Computed values

Q: What does mBEEF give for Sn3GeS6Se2 in P3m1 (remark: doubtful: it includes the strain energy of another functional's geometry)?
A: The formation energy is -0.31 eV per atom.

Task: estimate the PET-OMat-S (machine-learned potential) result for WCoPt in Imm2, #44.
Answer: formation energy -0.16 eV per atom

Q: What does DFT (r2SCAN) give for Ga4P2AsSb in P-4m2?
A: The formation energy is -0.38 eV per atom.

Task: estimate the hybrid DFT (HSE06) result for HfNF in R-3m, #166.
Answer: formation energy -2.64 eV per atom

Task: estimate the DFT (LDA) result for Ba2TaNbO6 in Fm-3m, #225.
Answer: formation energy -3.30 eV per atom

Q: What does DFT (LDA) give for BaCu2Si in R-3m?
A: The formation energy is -0.30 eV per atom.

Task: estimate the PET-MAD-S 1.6 (machine-learned potential) result for Ca2HfZrP4 in P2/m, #10.
Answer: formation energy -1.47 eV per atom

Task: estimate the r2SCAN+rVV10 result for RhCo2Sn in P4/mmm, #123.
Answer: formation energy -0.04 eV per atom

Q: What does DFT (r2SCAN) give for Cd4S3Se in Cm, #8?
A: The formation energy is -0.81 eV per atom.

Task: estimate the DFT (LDA) result for GaAl4N2P3 in I-4m2, #119 (remark: doubtful: it includes the strain energy of another functional's geometry).
Answer: formation energy -0.77 eV per atom

Task: estimate the r2SCAN+SOC result for Ta3Pd2 in I4/mmm.
Answer: formation energy -0.31 eV per atom

Task: estimate the PET-OMat-S (machine-learned potential) result for MgRh2In in P4/mmm.
Answer: formation energy -0.51 eV per atom

Task: estimate the MACE-MPA-0 (machine-learned potential) result for ZnSn in Pm-3m, #221.
Answer: formation energy 0.13 eV per atom

Task: estimate the hybrid DFT (HSE06) result for BaCu2Si2N in I4/mmm.
Answer: formation energy -0.45 eV per atom

Q: What does MS0 give for MgLaNi2As2 in P-3m1, #164?
A: The formation energy is -0.81 eV per atom.

Q: What does hybrid DFT (HSE06) give for In2Ga3P2Sb3 in R3m (remark: doubtful: it includes the strain energy of another functional's geometry)?
A: The formation energy is -0.23 eV per atom.

Task: estimate the DFT (r2SCAN) result for HgAlSI in P3m1.
Answer: formation energy -0.72 eV per atom

Q: What does PET-OMat-S (machine-learned potential) give for WAg2Cu in I4/mmm, #139?
A: The formation energy is 0.79 eV per atom.

Task: estimate the hybrid DFT (HSE06) result for Ru2C in Pnnm, #58.
Answer: formation energy 0.29 eV per atom

Q: What does hybrid DFT (HSE06) give for YNiGe in P6_3/mmc, #194?
A: The formation energy is -0.82 eV per atom.

Q: What does DFT (PBEsol) give for TaVPd2Al2 in P-4m2, #115?
A: The formation energy is -0.20 eV per atom.

Task: estimate the DFT (LDA) result for V3Cu4 in P6/mmm, #191.
Answer: formation energy 0.23 eV per atom

Task: estimate the SCAN result for Sn2Ge3Si3 in Amm2, #38.
Answer: formation energy 0.13 eV per atom

Q: What does DFT (LDA) give for delafossite CuGaO2 in R-3m?
A: The formation energy is -1.58 eV per atom.

Task: estimate the DFT (PBEsol) result for Ca2AuNi2 in Immm, #71.
Answer: formation energy -0.35 eV per atom

Q: What does DFT (PBEsol) give for MoWO4 in P-421m?
A: The formation energy is -2.01 eV per atom.

Task: estimate the DFT (PBEsol) result for Sr2Ru4Si3Ge in Amm2, #38 (remark: doubtful: it relaxed to a cell whose proportions differ from the given one's by over 8%).
Answer: formation energy -0.64 eV per atom

Task: estimate the rVV10 result for HfWS2Se2 in C2/m.
Answer: formation energy -0.89 eV per atom

Q: What does DFT (r2SCAN) give for Cs2AlH5 in P4/mmm, #123?
A: The formation energy is -0.32 eV per atom.

Q: What does SevenNet-l3i5+D3(BJ) (machine-learned potential) give for AlSeF in C2/m, #12?
A: The formation energy is -1.90 eV per atom.

Q: What does WC give for K2Pb2S3 in C2/m, #12?
A: The formation energy is -0.78 eV per atom.

Q: What does PET-OMat-S (machine-learned potential) give for Nb2SiP in P4mm, #99?
A: The formation energy is -0.53 eV per atom.